First-principles data

formula & symmetry & system & theory & remark & result \\
\hline
Be15CoO16 & No. 8 & (001) surface & r2SCAN meta-GGA & - & surface energy 1.43 J/m² \\
YZr5N4 & No. 12 & V_{N} (q = 0) defect & r2SCAN meta-GGA & - & change of the net moment by a vacancy 0.00 μB \\
Ge2SiS6 & Ibam & - & r2SCAN+rVV10 & - & density 2.88 g/cm³; energy above competing phases 47 meV/atom; cohesive energy 3.96 eV/atom \\
InAl3As4 & P-43m & - & the study of doping limits (r2SCAN, against HSE06's band edges) & - & n-type doping limit below the conduction-band bottom -0.09 eV; p-type doping limit above the valence-band top -0.26 eV \\
Fe3GaSi2 & No. 164 & - & DFT (PBEsol) & - & formation energy -0.45 eV per atom \\
Na2PdSe2 & No. 36 & - & HSE06 hybrid DFT & - & theoretical band gap 1.55 eV \\
Sr16Co7InNb8O48 & Fm-3m & - & r2SCAN+U & - & bulk modulus 183 GPa \\
Hg5TeSe4 & I-4m2 & - & r2SCAN meta-GGA & - & density 7.83 g/cm³; energy above competing phases 10 meV/atom; cohesive energy 1.71 eV/atom; states at Fermi level 0.01 per eV per atom \\
YHf3N4 & No. 194 & dilute Pd dopant & r2SCAN meta-GGA & - & heat of solution of Pd 1.13 eV; heat of solution of Pd at saturation 1.77 eV; change of volume by one atom of Pd -0.1 Å³ \\
Y2ZnSe4 spinel & - & (100) surface & r2SCAN meta-GGA & - & surface energy 0.55 J/m² \\
Ti3GaC & No. 63 & S_{i} defect & r2SCAN meta-GGA & with one C atom pushed out of its site, with the framework broken & binding energy of one added S atom -0.50 eV \\
Cd5TeSe4 & P3m1 & temperature: 300, doping: 20 & a constant relaxation time in r2SCAN & - & Seebeck coefficient with 10²⁰ holes per cm³ at 300 K from the bands alone 91 μV/K \\
AgCu2SbSe4 & No. 121 & (111) surface & r2SCAN+rVV10 & - & surface energy 0.46 J/m² \\
Y3Co2Ge4 & No. 12 & - & r2SCAN meta-GGA & - & largest atomic moment 1.21 μB; magnetisation 0.00 T; size of the spin polarisation at Fermi level 0.00 %; lead of parallel spins over the best other order -20 meV per magnetic atom \\
Sr3Ga2O6 & R3 & - & r2SCAN meta-GGA & - & shear modulus 33 GPa; Young's modulus 87 GPa \\
Ag3SbS4 & Pmn21 & - & r2SCAN with spin-orbit coupling & - & spin splitting at the conduction edge in r2SCAN 0.000 meV; linear coefficient of the conduction edge's spin splitting in r2SCAN 0.07 eV Å; share of Rashba's pattern in the conduction edge's spins in r2SCAN 82 %; share of the conduction edge's spins on one axis in r2SCAN 89 %; overall share of the conduction edge's spins on one axis in r2SCAN 89 %; valley splitting of the valence edge in r2SCAN 0.000 meV \\
NaZn2GaTe4 & I-42m & - & the study of doping limits (r2SCAN, against HSE06's band edges) & - & n-type doping limit below the conduction-band bottom 0.60 eV; p-type doping limit above the valence-band top 0.94 eV; lower doping limit 0.60 eV \\
Bi2Ge2Se5 & No. 164 & - & vdW-DF-cx & - & volume 25.4 Å³ per atom \\
TlBrCl & No. 42 & - & r2SCAN+rVV10 & - & density 5.10 g/cm³; energy above competing phases 28 meV/atom; cohesive energy 2.55 eV/atom \\
Ta2Be3 & No. 164 & (0001) surface, slab: large & RPBE & - & adsorption energy of H by RPBE -0.826 eV; adsorption energy of CO by RPBE -2.29 eV; adsorption energy of H less that of CO by RPBE 1.47 eV \\
SrBi3 & No. 221 & - & r2SCAN meta-GGA & - & volume 32.2 Å³ per atom \\
Ba24Pt3Ti20SnO72 & P3m1 & - & r2SCAN meta-GGA & - & formation energy -3.16 eV per atom \\
Ba3WO6 & No. 225 & - & HSE06 hybrid DFT & - & theoretical band gap 4.12 eV \\
W4Mo & No. 87 & (121) surface & r2SCAN meta-GGA & - & work function 4.81 eV \\
Fe6CoIn & No. 123 & - & r2SCAN meta-GGA & - & density 8.31 g/cm³; energy above competing phases 93 meV/atom; cohesive energy 4.36 eV/atom; states at Fermi level 0.29 per eV per atom \\
Cu2CdGeTe3S & No. 8 & temperature: 300 & Boltzmann equation in r2SCAN & - & mean lattice thermal conductivity at 300 K by the Boltzmann equation in r2SCAN 3.83 W/(m K); lattice thermal conductivity in its worst direction at 300 K by the Boltzmann equation in r2SCAN 3.36 W/(m K); ratio of the best direction's lattice thermal conductivity to the worst's at 300 K by the Boltzmann equation in r2SCAN 1.26; mean width of the phonons, as a share of their frequency, at 300 K by the Boltzmann equation in r2SCAN 2.06 %; share of the lattice thermal conductivity that is tunnelling between modes at 300 K by the Boltzmann equation in r2SCAN 1.75 % \\
Cs2Rb4O & No. 139 & - & r2SCAN meta-GGA & - & density 1.94 g/cm³; energy above competing phases 52 meV/atom; cohesive energy 1.47 eV/atom; states at Fermi level 0.55 per eV per atom \\
Ag2HgGeSe2S2 & No. 5 & - & HSE06 hybrid DFT & - & magnetic moment 0.00 μB per atom \\
Sc8C3N & No. 166 & O_{i} defect & r2SCAN meta-GGA & - & binding energy of one added O atom 6.73 eV; volume that one added O atom takes up -7.2 Å³; change of the cell's net moment with one O atom added 0.00 μB \\
ScTi3O & Pm-3m & - & r2SCAN meta-GGA & - & shear modulus 66 GPa; Young's modulus 169 GPa \\
NbO(AsO4) & P4/n & - & an optimally tuned hybrid (PBE-based) & - & tuned share of exact exchange at short range 22.4 %; spread of the Wannier function that it's tuned on 1.11 Å² \\
Ag2CuSbS4 & I-42m & - & r2SCAN meta-GGA & - & energy of the cheapest swap of two unlike atoms -0.02 eV \\